Simulation summary

compound	symmetry	case	functional	remark	result
IGZO (InGaZnO4)	#10	vacant In site neighboring H in an interstitial position, cation-ordered structure, In site coordinated by 6 O, average distance 2.19 Å, total magnetic moment 1 μB for q = +1 and 0 μB for q = 0	r2SCAN	one charge is never the lowest (negative U); the spin is unsure; from an extrapolated curve; such barriers missed their lab check, and real ones can be far lower	Marcus barrier for electron capture in charge state +1 0.00 eV; classical hole capture barrier at charge 0 from the configuration coordinate diagram 0.11 eV; ΔEb for h⁺ capture (Marcus), initial charge state 0 0.12 eV
gas-phase reaction WCl5 + SiH3OH → W(OSiH3)Cl4 + HCl	-	second reactant: a molecular model of a lone silanol, in its smallest model; surface modeled: silica	r2SCAN-D4//ωB97X-D3(BJ)	not checked against measurements; strong spin-orbit coupling is left out	ΔH of reaction at 298 K -36.8 kJ/mol